First-principles data

Task: estimate the LAK on r2SCAN geometries result for an O atom (neighbours Ga at 1.87 Å (which has 4 O), Ga at 2.02 Å (5 O), In at 2.27 Å (6 O); 5.47 Å from the defect) at an O vacancy holding one H (charge 0; as H on metal; the missing O was bonded to 2 In, 1 Ga and 1 Zn; nearest metals Ga at 1.8 Å, Zn at 2.0 Å, In at 2.3 Å, In at 3.6 Å and In at 3.7 Å) in amorphous InGaZnO4 (cooled at 270 K/ps) (remark: not checked against measurements; a learned potential made the glass; this form is never the stable one in HSE06).
Answer: oxygen-17 isotropic hyperfine coupling (HFC) -83.0 MHz, smallest-magnitude principal value of the ¹⁷O hyperfine tensor -73.0 MHz, ¹⁷O HFC tensor principal value of intermediate magnitude -74.0 MHz and largest-magnitude principal value of the ¹⁷O hyperfine tensor -103 MHz

Task: estimate the LAK on r2SCAN geometries result for an O atom (neighbours Ga at 1.82 Å (which has 3 O), Zn at 1.90 Å (4 O), Zn at 1.98 Å (5 O); 5.04 Å from the defect) at an O vacancy (charge +1; the missing O was bonded to 2 Ga and 1 Zn; nearest metals Ga at 1.9 Å, Zn at 2.3 Å, Ga at 2.4 Å, Zn at 3.1 Å and Ga at 3.5 Å) in non-crystalline In–Ga–Zn oxide with [In]:[Ga]:[Zn] = 1:1:2 (remark: not checked against measurements; a learned potential made the glass; this form is never the stable one in HSE06).
Answer: oxygen-17 isotropic hyperfine coupling (HFC) -47.7 MHz, smallest-magnitude principal value of the ¹⁷O hyperfine tensor -37.6 MHz, ¹⁷O HFC tensor principal value of intermediate magnitude -38.0 MHz and largest-magnitude principal value of the ¹⁷O hyperfine tensor -67.4 MHz

Q: What does LAK on r2SCAN geometries give for an O atom (neighbours Ga at 1.92 Å (which has 3 O), Zn at 1.96 Å (4 O), In at 2.06 Å (5 O), In at 2.31 Å (5 O); 2.42 Å from the defect) at an O vacancy with one H 2.9 Å away (charge 0; as H on metal; the missing O was bonded to 2 In, 1 Ga and 1 Zn; the metals nearest to the vacant site are Ga at 1.6 Å, In at 2.2 Å, In at 2.3 Å, Zn at 2.4 Å and Ga at 3.2 Å) in amorphous In-Ga-Zn oxide (In:Ga:Zn = 3:1:1) (remark: not checked against measurements; a learned potential made the glass; the structure isn't a minimum in HSE06; it may ionize in a larger cell; this form is never the stable one in HSE06)?
A: The oxygen-17 isotropic hyperfine coupling (HFC) is -66.7 MHz, the smallest-magnitude principal value of the ¹⁷O hyperfine tensor is -53.0 MHz, the ¹⁷O HFC tensor principal value of intermediate magnitude is -53.5 MHz and the largest-magnitude principal value of the ¹⁷O hyperfine tensor is -93.5 MHz.

Q: What does r²SCAN give for an O atom (neighbours Ga at 1.89 Å (which has 3 O), Zn at 1.92 Å (4 O), Zn at 2.05 Å (4 O), Ga at 2.29 Å (5 O); 2.84 Å from the defect) at an O vacancy holding one H (charge 0; as H on metal; the missing O was bonded to 3 Ga; nearest metals Ga at 1.9 Å, Ga at 2.0 Å, Ga at 2.4 Å, Zn at 2.9 Å and Zn at 3.4 Å) in amorphous Ga-Zn-O with Ga:Zn = 1:1 (remark: not checked against measurements; a learned potential made the glass; it may ionize in a larger cell; this form is never the stable one in HSE06)?
A: The oxygen-17 isotropic hyperfine coupling (HFC) is -47.8 MHz, the smallest-magnitude principal value of the ¹⁷O hyperfine tensor is -40.7 MHz, the ¹⁷O HFC tensor principal value of intermediate magnitude is -40.9 MHz and the largest-magnitude principal value of the ¹⁷O hyperfine tensor is -61.7 MHz.

Task: estimate the r²SCAN result for an O atom (neighbours Ga at 1.88 Å (which has 4 O), Ga at 1.99 Å (4 O), In at 2.21 Å (4 O); 5.85 Å from the defect) at an O vacancy holding one H (charge 0; as H on metal; the missing O was bonded to 4 In; nearest metals In at 2.0 Å, In at 2.3 Å, In at 2.4 Å, Ga at 3.4 Å and Ga at 3.6 Å) in amorphous In-Ga-O with In:Ga = 1:2 (remark: not checked against measurements; a learned potential made the glass; it may ionize in a larger cell; this form is never the stable one in HSE06).
Answer: oxygen-17 isotropic hyperfine coupling (HFC) -99.0 MHz, smallest-magnitude principal value of the ¹⁷O hyperfine tensor -95.0 MHz, ¹⁷O HFC tensor principal value of intermediate magnitude -96.0 MHz and largest-magnitude principal value of the ¹⁷O hyperfine tensor -107 MHz